DFT results

We ran r2SCAN+rVV10 on MgCd₃S₃Se [Pmmm, orthorhombic] (-0.75% (100) biaxial strain) and found that its calculated band gap is 0.46 eV.
We ran HISS on WTi₂S₂Se₂Te₂ [P3m1, trigonal] and found that its calculated band gap is 0.00 eV.